Calculated properties

DFT-r2SCAN run on RuLi2O3 (space group C2/c, no. 15) finished: ρ = 5.15 g/cm^3, energy above the lowest-energy combination of other phases = 13 meV/atom, cohesion energy = 4.70 eV per atom, DOS at the Fermi level = 0.23 per eV per atom
DFT-r2SCAN run on MnSiF6 (space group R-3, no. 148) finished: ρ = 3.43 g/cm^3, energy above the lowest-energy combination of other phases = -51 meV/atom, cohesion energy = 4.89 eV per atom
r2SCAN+rVV10 run on AgAsP2S6 (space group P-31c, no. 163) finished: ρ = 3.42 g/cm^3, energy above the lowest-energy combination of other phases = 9 meV/atom, cohesion energy = 3.41 eV per atom
DFT-PBE run on PtTa3CeB4 (space group Imm2, no. 44) finished: ρ = 12.92 g/cm^3, energy above the lowest-energy combination of other phases = 117 meV/atom, cohesion energy = 7.32 eV per atom, DOS at the Fermi level = 0.41 per eV per atom
DFT-r2SCAN run on WNbKO6 (space group P2, no. 3) finished: ρ = 5.61 g/cm^3, energy above the lowest-energy combination of other phases = -9 meV/atom, cohesion energy = 6.19 eV per atom
r2SCAN+U run on Cr4Er2Li2O15 (space group P1, no. 1) finished: ρ = 3.94 g/cm^3
DFT-r2SCAN run on NaLi3MoO5 (space group P-1) finished: ρ = 3.76 g/cm^3, energy above the lowest-energy combination of other phases = 11 meV/atom, cohesion energy = 4.78 eV per atom
DFT-r2SCAN run on In3Th (space group Pm-3m, no. 221) finished: ρ = 9.06 g/cm^3, energy above the lowest-energy combination of other phases = -120 meV/atom, cohesion energy = 3.73 eV per atom, DOS at the Fermi level = 0.58 per eV per atom; vs experimental value: density = 9.25 g/cm³ (L12, 298 K, X-ray powder diffraction)
r2SCAN+rVV10 run on AuLu2KO4 (space group P-3m1, no. 164) finished: ρ = 8.88 g/cm^3, energy above the lowest-energy combination of other phases = 58 meV/atom, cohesion energy = 5.92 eV per atom
r2SCAN+rVV10 run on Hg3Tl2S4 (space group C2/c, no. 15) finished: ρ = 8.26 g/cm^3, energy above the lowest-energy combination of other phases = -10 meV/atom, cohesion energy = 2.45 eV per atom
DFT-r2SCAN run on RbBr3 (space group P6222, no. 180) finished: ρ = 3.48 g/cm^3, energy above the lowest-energy combination of other phases = 134 meV/atom, cohesion energy = 2.12 eV per atom
DFT-r2SCAN run on CuO (space group P42/mmc, no. 131) finished: ρ = 6.09 g/cm^3; vs experimental value: CuO (C2/c): density = 6.49 g/cm³